Within BEEF-vdW on rev-vdW-DF2 geometries, an ordered monolayer of the phosphonic acid C11H25O3P (R-PO(OH)2 → RPO3H* + ½ H2, R = undecyl) on bare Cu(100) substrate (5.26 molecules/nm², 2 per cell) (remark: not checked against measurements; a proton has passed between the heads, so the equation gives their average form) is found to have a reaction energy per molecule (from the uncoated surface and the gas, negative if favourable) of -1.82 eV.